Computed values

HSE03 run on In5Sn2 in C2/m, #12, neutral indium-site vacancy (V_In) (site 1 of 3), calculated in a cell of 28 atoms finished: density of states within about 0.4 eV of the Fermi level = 0.436 states/eV per atom